1. Cd3HgS3Se (space group R3m): Stillinger-Weber (force field) V/N 25.6 A^3/atom
2. AuCuNi4Sn2 (space group Amm2): r²SCAN electrical resistivity at 300 K 14.4 μΩ-cm